First-principles data

HISS run on Zr2AuCu (P4/mmm) (remark: doubtful) finished: density of states within about 0.2 eV of the Fermi energy = 0.888 states/eV per atom
DFT-HSE06 run on In4N2PSb (P3m1), -3% biaxial strain in the (0001) plane finished: direction-averaged in-plane stress σip (positive for tension) = -4.066 GPa
PET-OMAD-S (machine-learned potential) run on Cu2MgSiS4 (I-42m) finished: stiffness matrix element C44 = 40.17 GPa, Poisson's ratio from the Hill-averaged bulk and shear moduli = 0.343, polycrystalline longitudinal sound velocity = 5.817 km s⁻¹, polycrystalline shear wave velocity = 2.841 km s⁻¹, Debye temperature from elastic constants = 360.9 K
DFT-HSE06 run on Cs2MoOF5 (I4mm), -2.4% biaxial strain in the (001) plane finished: theoretical band gap = 3.27 eV